Calculated properties

Q: What does r2SCAN+rVV10 give for a random alloy of ZnSe0.378Te0.622 in F-43m?
A: The mixing energy is 17.8 meV/atom, the alloy interaction parameter is 0.152 eV per shared site, the density ρ is 5.61 g cm⁻³ and the excess volume relative to Vegard's law is -0.1 %.

Task: estimate the r2SCAN meta-GGA result for a random alloy of Cr0.5V0.5B2 in P6/mmm.
Answer: mixing energy 9.5 meV/atom, alloy interaction parameter 0.114 eV per shared site, density ρ 5.18 g cm⁻³ and excess volume relative to Vegard's law 0.4 %

Q: What does r2SCAN meta-GGA give for a random alloy of Zr5Ag0.214Al0.786Sb3 in P63/mcm?
A: The mixing energy is -1.3 meV/atom, the alloy interaction parameter is -0.069 eV per shared site, the net spin magnetic moment per atom is 0.00 Bohr magnetons per atom, the density ρ is 7.51 g cm⁻³ and the excess volume relative to Vegard's law is 0.0 %.

Task: estimate the r2SCAN meta-GGA result for a random alloy of Ni0.5Co1.5MnSn in Fm-3m.
Answer: mixing energy -30.0 meV/atom, alloy interaction parameter -0.320 eV per shared site, net spin magnetic moment per atom 1.38 Bohr magnetons per atom, density ρ 9.01 g cm⁻³ and excess volume relative to Vegard's law 1.0 %

Task: estimate the r2SCAN meta-GGA result for a random alloy of MgTi0.125Ge0.875O3 in R-3.
Answer: mixing energy 6.1 meV/atom, alloy interaction parameter 0.280 eV per shared site, density ρ 4.82 g cm⁻³ and excess volume relative to Vegard's law 0.0 %

Q: What does r2SCAN meta-GGA give for a random alloy of Co2Mn0.5Ti0.5Sn in Fm-3m?
A: The mixing energy is 1.8 meV/atom, the alloy interaction parameter is 0.029 eV per shared site, the net spin magnetic moment per atom is 0.88 Bohr magnetons per atom, the density ρ is 8.81 g cm⁻³ and the excess volume relative to Vegard's law is 0.3 %.

Q: What does r2SCAN meta-GGA give for a random alloy of AgIn0.367Ga0.633O2 in R-3m?
A: The mixing energy is 20.2 meV/atom, the alloy interaction parameter is 0.349 eV per shared site, the density ρ is 7.26 g cm⁻³ and the excess volume relative to Vegard's law is -0.1 %.

Q: What does r2SCAN+rVV10 give for a random alloy of Ag0.133Pb0.867Se in Fm-3m?
A: The mixing energy is 29.6 meV/atom, the alloy interaction parameter is 0.513 eV per shared site, the net spin magnetic moment per atom is 0.00 Bohr magnetons per atom, the density ρ is 8.19 g cm⁻³ and the excess volume relative to Vegard's law is 0.1 %.

Task: estimate the r2SCAN+U result for a random alloy of Y0.25Lu0.75VO3 in Pnma.
Answer: mixing energy 1.1 meV/atom, alloy interaction parameter 0.029 eV per shared site, net spin magnetic moment per atom 0.40 Bohr magnetons per atom, density ρ 7.60 g cm⁻³ and excess volume relative to Vegard's law 0.0 %

Q: What does r2SCAN+rVV10 give for a random alloy of Ru0.067Ga0.933Sb in F-43m?
A: The mixing energy is 14.5 meV/atom, the alloy interaction parameter is 0.465 eV per shared site, the net spin magnetic moment per atom is 0.00 Bohr magnetons per atom, the density ρ is 5.70 g cm⁻³ and the excess volume relative to Vegard's law is 0.1 %.

Task: estimate the r2SCAN+rVV10 result for a random alloy of InN0.067Sb0.933 in F-43m.
Answer: mixing energy 49.4 meV/atom, alloy interaction parameter 1.587 eV per shared site, density ρ 5.79 g cm⁻³ and excess volume relative to Vegard's law -0.5 %

Q: What does r2SCAN meta-GGA give for a random alloy of Fe0.25Mn0.75Pd in P4/mmm?
A: The mixing energy is 44.5 meV/atom, the alloy interaction parameter is 0.474 eV per shared site, the density ρ is 9.24 g cm⁻³ and the excess volume relative to Vegard's law is 0.5 %.

Q: What does r2SCAN+rVV10 give for a random alloy of Hg0.633Ge0.367Te in F-43m (remark: The cell didn't keep the structure that is given, since its atoms moved up to 1.7 Å from their sites and it was strained by 25%, so its values are those of a distorted form)?
A: The mixing energy is -54.8 meV/atom, the alloy interaction parameter is -0.472 eV per shared site, the density ρ is 7.35 g cm⁻³ and the excess volume relative to Vegard's law is -4.0 %.

Q: What does r2SCAN meta-GGA give for a random alloy of Cu3As0.875Sb0.125Se4 in I-42m?
A: The mixing energy is 0.7 meV/atom, the alloy interaction parameter is 0.050 eV per shared site, the density ρ is 5.66 g cm⁻³ and the excess volume relative to Vegard's law is 0.0 %.

Task: estimate the r2SCAN meta-GGA result for a random alloy of La3Ta0.5Sb0.5O7 in Cmcm.
Answer: mixing energy -0.3 meV/atom, alloy interaction parameter -0.014 eV per shared site, density ρ 6.83 g cm⁻³ and excess volume relative to Vegard's law 0.1 %

Q: What does r2SCAN meta-GGA give for a random alloy of AgCuCdSiS4 in Pmn21?
A: The mixing energy is 9.9 meV/atom, the alloy interaction parameter is 0.158 eV per shared site, the density ρ is 4.43 g cm⁻³ and the excess volume relative to Vegard's law is -0.2 %.

Task: estimate the r2SCAN+rVV10 result for a random alloy of CuAl0.9In0.1Te2 in I-42d.
Answer: mixing energy 1.5 meV/atom, alloy interaction parameter 0.065 eV per shared site, density ρ 5.39 g cm⁻³ and excess volume relative to Vegard's law 0.0 %

Q: What does r2SCAN meta-GGA give for a random alloy of Pd2Si0.476As0.524 in P-62m?
A: The mixing energy is -3.6 meV/atom, the alloy interaction parameter is -0.043 eV per shared site, the density ρ is 9.85 g cm⁻³ and the excess volume relative to Vegard's law is 0.1 %.

Task: estimate the r2SCAN meta-GGA result for a random alloy of Rh0.375In0.625N in P63mc (remark: The cell didn't keep the structure that is given, since its atoms lie 0.29 Å (rms) from their sites, so its values are those of a distorted form).
Answer: mixing energy 189.7 meV/atom, alloy interaction parameter 1.619 eV per shared site, density ρ 7.29 g cm⁻³ and excess volume relative to Vegard's law -0.1 %

Task: estimate the r2SCAN meta-GGA result for a random alloy of Sn0.123Mg0.877O in Fm-3m (remark: The cell didn't keep the structure that is given, since its atoms moved up to 1.1 Å from their sites and it was strained by 7%, so its values are those of a distorted form).
Answer: mixing energy 93.7 meV/atom, alloy interaction parameter 1.737 eV per shared site, density ρ 4.11 g cm⁻³ and excess volume relative to Vegard's law 5.4 %

Task: estimate the r2SCAN+rVV10 result for a random alloy of Pb0.25Cd0.75S in P63mc (remark: The cell didn't keep the structure that is given, since its atoms moved up to 1.5 Å from their sites, so its values are those of a distorted form).
Answer: mixing energy 38.3 meV/atom, alloy interaction parameter 0.409 eV per shared site, density ρ 5.29 g cm⁻³ and excess volume relative to Vegard's law -1.4 %

Q: What does r2SCAN+U give for a random alloy of Ir0.5V0.5O2 in P42/mnm?
A: The mixing energy is 12.7 meV/atom, the alloy interaction parameter is 0.152 eV per shared site, the net spin magnetic moment per atom is 0.25 Bohr magnetons per atom, the density ρ is 8.27 g cm⁻³ and the excess volume relative to Vegard's law is 0.4 %.

Task: estimate the r2SCAN+U result for a random alloy of SrGe0.75Mo0.25O3 in Pm-3m.
Answer: mixing energy -0.7 meV/atom, alloy interaction parameter -0.020 eV per shared site, net spin magnetic moment per atom 0.00 Bohr magnetons per atom, density ρ 6.18 g cm⁻³ and excess volume relative to Vegard's law 0.4 %

Task: estimate the r2SCAN meta-GGA result for a random alloy of Sc0.25Y0.75B12 in Fm-3m.
Answer: mixing energy 0.6 meV/atom, alloy interaction parameter 0.042 eV per shared site, density ρ 3.31 g cm⁻³ and excess volume relative to Vegard's law 0.0 %